Computed values

| compound | symmetry | system | method | remark | result |
|---|---|---|---|---|---|
| orthorhombic Cu3NiCo3(010) surface | Imm2, orthorhombic | d_slab = 7.0 Å | PBEsol | - | net moment 0.80 μB per atom |
| monoclinic ordered Mg0.4Cd0.4Hg0.2S0.2Se0.8 | Pm, monoclinic | - | PBEsol | - | hole mass (harmonic mean over directions) 0.230 m_e; highest zone-centre vibration of the computed cell 315.3 cm⁻¹; median energy of the optical transitions 4.847 eV; energy of mixing from Mg2Cd3SSe4 and Mg2Hg3SSe4 in the R3m structure 1.439 meV/atom |
| tetragonal Zn4Cu2La | I4/mmm, tetragonal | - | HSEsol | - | computed band gap 0.00 eV |
| monoclinic Rh2YLaGe4 | C2/m, monoclinic | - | HISS | - | density of states within about 0.4 eV of the Fermi level 0.271 states/eV per atom |
| platinum dialuminide | - | (311) thin film, roughly 7 Å in thickness, outermost Al sites occupied by Ni | r2SCAN | - | work function 4.15 eV |
| tetragonal B5N2P2As | I-4m2, tetragonal | Se_{P}, 25% Se substitution | LDA | - | computed widest gap near the Fermi level 0.257 eV; computed gap between filled and empty levels 0.000 eV |
| tetragonal InAgMg2S4 | I-42m, tetragonal | - | HSE06 | doubtful: it includes the strain energy of another functional's geometry | energy of formation -1.05 eV per atom |
| ilmenite-type CuVO3 | R-3 | Ta substituting for Cu, 1 in 8 | B3PW91 | - | net spin moment of the cell 4 μB; largest spin moment on one atom 1.038 μB |